DFT results

At the LAK with a full core hole on r²SCAN geometries level, an O atom (neighbours Ga at 1.81 Å (which has 4 O), Zn at 1.96 Å (4 O), Zn at 2.08 Å (5 O)) in amorphous oxide of Ga and Zn in the atomic ratio 1:5 (quenched structure 6 without defects, reorganized into a lower-energy form, spectrum broadened by 1 eV, energy scale aligned using the measured ZnO peak) (remark: not checked against measurements; a learned potential made the glass) shows a peak photoabsorption cross section in the single-peaked O K-edge spectrum of 1.05 Mb.

At the HSE06 ΔSCF level, an O atom (bonded to 1 Si at 1.62 Å and 1 Al at 1.69 Å with an angle of 133°; bonded to the added Al; 0.1 Å into the amorphous SiO2 from the Si0.75Ge0.25/SiO2 interface at the channel's lower face) at a Si dangling bond (backed by two Ge and one O) with Al in place of the Si (charge 0; 0.7 Å into the Si0.75Ge0.25 from the Si0.75Ge0.25/SiO2 interface at the channel's lower face) in a stack of HfO2/SiO2 on Si0.75Ge0.25(001) strained to Si (remark: atoms' shifts narrowly missed their lab check; one small model of the interface; the alloy is an ordered stand-in) shows an O 1s chemical shift relative to the same atom in the absence of the defect of -0.60 eV.

At the r²SCAN+rVV10 level, the band of the O-H stretch of OH bonded to In and Zr (mixed with the O-H stretch of OH bonded to Ga; one mode per cell) at the reacting site after the step O-ZrCl3* + H2O → O-ZrCl2(OH)* + HCl (earlier: ZrCl4 binds at O-H and loses Cl as HCl) on a-InGaZnO4 with 6.9 surface OH sites per nm² (1.2 nm² surface cell) (remark: one small patch, and a learned potential made the glass; other bonds also changed, which the equation doesn't show; the product may have lower forms) shows a ⟨d⟩ of the stretching bonds of 0.962 Å and a longitudinal Cartesian force constant between the bonded atoms of 49.8 eV/Å².

At the ωB97M-V//r²SCAN+rVV10 level, acetic acid adsorbed on α-cristobalite SiO2(101) with 4.9 Cl per nm² (molecular adsorbate, areal density 0.61 nm⁻²) (remark: not checked against measurements) shows an E_slab+ads − E_slab − E_ads,free of -0.48 eV.

At the HSE06 level, rhenium replacing gallium in GaAs (charge-state-specific ground-state geometry) shows a triply degenerate eigenvalue of the elastic dipole tensor (q = +1, EF = Ev, > 0 for dilatation of the crystal) of 0.6 eV.

At the r2SCAN level, ZrO2 + 12.5 at.% Sc (cation basis), orthorhombic Pbca, antipolar, with 3.12% of O sites empty to balance the dopant charge (epitaxially strained to the (111) plane of the polar phase at +2% biaxial strain, in its own lowest-energy orientation, single Zr28Sc4O62 SQS) (remark: not checked against measurements) shows a ΔE relative to the m-phase film of -5.3 meV per formula unit.

According to LDA on rescaled PBEsol geometries, the [-111] step on the (211) surface of W in Im-3m (1 ML high, unreconstructed) (remark: the same calculation in r2SCAN+rVV10 missed its lab check; not converged with the slab's thickness or the k-mesh; depends on the convention for the terraces' area, here their perpendicular projection) has a formation energy per unit step length extrapolated to the non-interacting step limit from terrace widths between 6.7 and 15.6 Å of 71.5 meV/Å.

According to PBEsol on HSE06 geometries, the complex formed by scandium replacing hafnium and niobium replacing hafnium in monoclinic HfO2 in P21/c (charge +1, spin 1/2, about C1 symmetry, nucleus: O with 2 Hf at 2.15 to 2.23 Å and 1 Sc at 2.19 Å, with the most spin) has a ¹⁷O hyperfine coupling (Axx + Ayy + Azz)/3 of -18.3 MHz, an anisotropic ¹⁷O hyperfine coupling constant b (A∥ = a + 2b) of -72.6 MHz, a CQ(¹⁷O) of -7.74 MHz and an integrated spin magnetization in the atom's Voronoi volume of 0.497 electrons.

At the ωB97X-D3(BJ) level, gaseous ScH(OiPr)2⁺ (doublet, rearranged, cation of: hydridodiisopropoxoscandium) shows a q_Hirshfeld(Sc) of 0.76 e and a Hirshfeld Nα − Nβ for the Sc atom of 0.97.

At the DD-PBE0 on HSE06 geometries level, the complex formed by silicon replacing aluminum and magnesium replacing aluminum in α-Al2O3 in R-3c (charge +1, spin 1/2, about C1 symmetry, nucleus: Mg with 6 O at 1.93 to 2.33 Å, part of the defect, 2.33 Å from the atom with the most spin) (remark: the isotropic part lacks core polarization) shows an A_iso(²⁵Mg) of 2.36 MHz and a ²⁵Mg axial hyperfine parameter b (A∥ = a + 2b) of -0.45 MHz.

At the HSE06 on r²SCAN geometries level, an additional strontium atom in an amorphous SiBCN matrix containing 8% hydrogen (charge: 0, configurational average over supercells) (remark: not checked against measurements; the glass is a bond-switching model; the guest binds to a flaw of the glass in some cells) shows an Em for migration 10 Å away from the lowest-energy site of 2.59 eV.

At the HSE06 level, Y on Ge's site in α-quartz GeO2 in P3121 (charge +2, spin 3/2, about C1 symmetry, nucleus: Ge with 4 O at 1.74 to 1.79 Å, 1.79 Å from the atom with the most spin) (remark: a lower, rearranged state exists; a state with opposed spins is lower; the ground state is unsure; the isotropic part lacks core polarization) shows a ⁷³Ge principal hyperfine coupling constant of smallest magnitude of 8.33 MHz, a ⁷³Ge principal hyperfine coupling constant of intermediate magnitude of 8.48 MHz and a germanium-73 hyperfine interaction along the principal axis of strongest coupling of 8.86 MHz.

At the HISS + transition-state theory with a kT/h prefactor level, a near-interfacial O vacancy in the am-Al2O3/SnO(001) heterostructure (6.0 Å into the amorphous Al2O3 from interface 1, total charge 0, reaction: the O vacancy + H2 → 2 H on its cations) (remark: one path at one site in one model; not checked against measurements) shows a common logarithm of the forward rate coefficient in s⁻¹, with zero-point correction, at 125 °C of 6.8, a common logarithm of the forward rate coefficient in s⁻¹, with zero-point correction, at 400 °C of 9.5, a base-10 logarithm of the reverse rate constant (s⁻¹) including zero-point energy at 125 °C of -14.1 and a base-10 logarithm of the reverse rate constant (s⁻¹) including zero-point energy at 400 °C of -2.8.

At the harmonic transition-state theory on rev-vdW-DF2 level, the reaction N2H4* → 2 NH2* on Ru(0001) precovered with 1.3 dmpd per nm² (1.59 nm² cell, dmpd: 2,4-dimethylpentadienyl) (remark: this method missed its lab check on clean surfaces' barriers) shows a log10 k_fwd (s⁻¹) at 200 °C of 11.0, a log10 k_fwd (s⁻¹) at 300 °C of 11.4, a log10 k_fwd (s⁻¹) at 400 °C of 11.7 and a log10 of the site-normalized backward rate constant in s⁻¹ at unit coverages, 300 °C of -4.6.

At the one-shot HSE06 on r²SCAN+rVV10 orbitals and geometries level, an unsupported 8-cation-layer (011) slab cleaved from ferroelectric o-ZrO2 (Pca21) (biaxially strained by -3%, positive and negative faces capped with OH⁻ and H⁺ respectively, 1 of each per 36 Å² cell, polar axis [001]) (remark: not checked against measurements; the bare film is only metastable; it may have no barrier to the lower form; sensitive to the arrangement of H; only metastable) shows an ionization energy shift with respect to the bare film (referenced to the bulk band edge, average of both faces) of -0.37 eV.

According to r2SCAN, an O atom (bonded to 2 Ga and 1 Zn at 1.82 to 2.03 Å) in amorphous Ga-Zn oxide (Ga:Zn = 1:1) (defect-free, quenched sample 7) (remark: such values missed their lab check; a learned potential made the glass) has an electric quadrupole coupling constant C_Q of the O-17 nucleus of 5.77 MHz and an EFG asymmetry parameter η of 0.41.